Computed values

reaction Ru(cymene)(tmm)* + O* → Ru(cymene)* + CH2C(CH2)CH2O* on Ru(0001) precovered with 7.5 O per nm², 1.59 nm² cell, cymene: p-cymene, tmm: trimethylenemethane by rev-vdW-DF2 (remark: this method missed its lab check on clean surfaces' barriers; the clean surface's value is doubtful; only an estimate, as no saddle converged; the clean surface's cell may differ in width) -> energy of the transition state less that on the clean surface, both relative to the gas 0.53 eV
the reaction MoO2I2* + Al* → MoO2I* + AlI* on Mo(321) precovered with 5.4 Al per nm², 1.11 nm² cell by rev-vdW-DF2 (remark: this method missed its lab check on clean surfaces' barriers) -> energy of the transition state less that on the clean surface, both relative to the gas 1.54 eV